Computed values

With optB88-vdW//rev-vdW-DF2, we obtain for an adlayer of iPr-dad on Co/Si-terminated CoSi(100) (1.56 nm² cell, iPr-dad: 1,4-diisopropyl-1,4-diazabutadiene) (remark: not checked against measurements) an E_ads per adsorbate at 0.6 nm⁻² (average, negative = bound) of -2.74 eV, an E_ads per adsorbate at 1.3 nm⁻² (average, negative = bound) of -2.75 eV, an E_ads per adsorbate at 1.9 nm⁻² (average, negative = bound) of -2.39 eV and an E_ads per adsorbate at 2.6 nm⁻² (average, negative = bound) of -1.73 eV.
With optB88-vdW//rev-vdW-DF2, we obtain for C₆H₆/Mo(111) (1.2 nm² cell) (remark: not checked against measurements) an E_ads per adsorbate at 0.8 nm⁻² (average, negative = bound) of -1.79 eV, an E_ads per adsorbate at 1.7 nm⁻² (average, negative = bound) of -1.75 eV, an E_ads per adsorbate at 2.5 nm⁻² (average, negative = bound) of -1.63 eV and an E_ads per adsorbate at 3.3 nm⁻² (average, negative = bound) of -1.30 eV.
Calculations on an adlayer of P(CH3)3 on Al-terminated θ-CuAl2(001) (1.46 nm² cell) with RPBE//rev-vdW-DF2 (remark: not checked against measurements) yield an E_ads per adsorbate at 0.7 nm⁻² (average, negative = bound) of -0.50 eV, an E_ads per adsorbate at 1.4 nm⁻² (average, negative = bound) of -0.40 eV, an E_ads per adsorbate at 2.1 nm⁻² (average, negative = bound) of -0.26 eV and an E_ads per adsorbate at 2.7 nm⁻² (average, negative = bound) of -0.16 eV.
With optB88-vdW//rev-vdW-DF2, we obtain for the CO(ads) layer on Mo₂N(001) (β phase, Mo/N-term.) (1.08 nm² cell) (remark: not checked against measurements) an E_ads per adsorbate at 0.9 nm⁻² (average, negative = bound) of -1.93 eV, an E_ads per adsorbate at 3.7 nm⁻² (average, negative = bound) of -1.82 eV, an E_ads per adsorbate at 5.6 nm⁻² (average, negative = bound) of -1.64 eV, an E_ads per adsorbate at 9.3 nm⁻² (average, negative = bound) of -1.61 eV, an E_ads per adsorbate at 11.1 nm⁻² (average, negative = bound) of -1.54 eV and an E_ads per adsorbate at 12.0 nm⁻² (average, negative = bound) of -1.41 eV.
Calculations on NO overlayer on CoSi₂(110) with both Co and Si exposed (1.21 nm² cell) with rev-vdW-DF2 (remark: not checked against measurements) yield an E_ads per adsorbate at 0.8 nm⁻² (average, negative = bound) of -2.17 eV, an E_ads per adsorbate at 3.3 nm⁻² (average, negative = bound) of -2.18 eV, an E_ads per adsorbate at 4.9 nm⁻² (average, negative = bound) of -2.15 eV, an E_ads per adsorbate at 6.6 nm⁻² (average, negative = bound) of -2.16 eV, an E_ads per adsorbate at 8.2 nm⁻² (average, negative = bound) of -2.14 eV and an E_ads per adsorbate at 9.9 nm⁻² (average, negative = bound) of -2.11 eV.
With optB88-vdW//rev-vdW-DF2, we obtain for an adlayer of NO on Al-terminated γ-TiAl(110) (1.37 nm² cell) (remark: not checked against measurements) an E_ads per adsorbate at 0.7 nm⁻² (average, negative = bound) of -3.94 eV and an E_ads per adsorbate at 2.9 nm⁻² (average, negative = bound) of -3.70 eV.
With optB88-vdW//rev-vdW-DF2, we obtain for an adlayer of NO on Ru(0001) (1.02 nm² cell) (remark: lies above a mixture of thinner and denser layers in rev-vdW-DF2) an E_ads per adsorbate at 5.9 nm⁻² (average, negative = bound) of -2.61 eV.
Calculations on NO overlayer on TiN(100) with both N and Ti exposed (1.07 nm² cell) with optB88-vdW//rev-vdW-DF2 (remark: not checked against measurements; the surface itself rearranges) yield an E_ads per adsorbate at 13.0 nm⁻² (average, negative = bound) of -1.60 eV and an E_ads per adsorbate at 14.9 nm⁻² (average, negative = bound) of -1.49 eV.
Calculations on a COD overlayer on Rh(111) (1.01 nm² cell, cod: 1,5-cyclooctadiene) with optB88-vdW//rev-vdW-DF2 (remark: not checked against measurements; at best metastable in rev-vdW-DF2; a forced packing, past saturation) yield an E_ads per adsorbate at 5.0 nm⁻² (average, negative = bound) of 1.13 eV.
With r2SCAN+rVV10//rev-vdW-DF2, we obtain for NH₃ overlayer on Ti₅Si₃(0001) with both Si and Ti exposed (1.44 nm² cell) (remark: not checked against measurements; run without spin, with rev-vdW-DF2's change with spin added) an E_ads per adsorbate at 6.3 nm⁻² (average, negative = bound) of -0.96 eV.
With r2SCAN+rVV10//rev-vdW-DF2, we obtain for an adsorbed layer of NO on Al-terminated RuAl(100) (1.07 nm² cell) (remark: not checked against measurements; the surface itself rearranges; at best metastable in rev-vdW-DF2; the program warned about an electronic state) an E_ads per adsorbate at 12.1 nm⁻² (average, negative = bound) of -2.38 eV.
With r2SCAN+rVV10//rev-vdW-DF2, we obtain for an adlayer of N(CH3)3 on Al-terminated D023-ZrAl3(110) (1.47 nm² cell) (remark: not checked against measurements) an E_ads per adsorbate at 0.7 nm⁻² (average, negative = bound) of -1.26 eV, an E_ads per adsorbate at 1.4 nm⁻² (average, negative = bound) of -1.19 eV, an E_ads per adsorbate at 2.0 nm⁻² (average, negative = bound) of -1.11 eV and an E_ads per adsorbate at 2.7 nm⁻² (average, negative = bound) of -1.01 eV.
Calculations on an adsorbed layer of PF₃ on Si-terminated NiSi₂(111) (1.15 nm² cell) with optB88-vdW//rev-vdW-DF2 (remark: not checked against measurements) yield an E_ads per adsorbate at 1.7 nm⁻² (average, negative = bound) of -0.08 eV and an E_ads per adsorbate at 2.6 nm⁻² (average, negative = bound) of -0.12 eV.
Calculations on an adlayer of iPr-dad on Ni-terminated δ-Ni2Si(100) (axes b < a < c) (1.57 nm² cell, iPr-dad: 1,4-diisopropyl-1,4-diazabutadiene) with rev-vdW-DF2 (remark: not checked against measurements; the surface itself rearranges) yield an E_ads per adsorbate at 1.9 nm⁻² (average, negative = bound) of -2.10 eV.
Calculations on an adlayer of NO on Cu(111) (0.9 nm² cell) with optB88-vdW//rev-vdW-DF2 (remark: lies above a mixture of thinner and denser layers in rev-vdW-DF2) yield an E_ads per adsorbate at 15.5 nm⁻² (average, negative = bound) of -0.92 eV.
With optB88-vdW//rev-vdW-DF2, we obtain for adsorbed CH₃ on the Ru/Si-terminated (110) surface of CsCl-type RuSi (0.97 nm² cell) (remark: not checked against measurements; the surface itself rearranges; a forced packing, past saturation) an E_ads per adsorbate at 11.3 nm⁻² (average, negative = bound) of -1.37 eV and an E_ads per adsorbate at 12.3 nm⁻² (average, negative = bound) of -1.20 eV.